DFT results

SevenNet-0 (machine-learned potential) predicts that cubic Ru4Cu3NiP4 (P-43m, no. 215) has a longitudinal acoustic velocity (polycrystalline average) of 5.481 km/s, a shear sound speed (polycrystalline) of 2.082 km/s and an elastic Debye temperature θD of 294.2 K.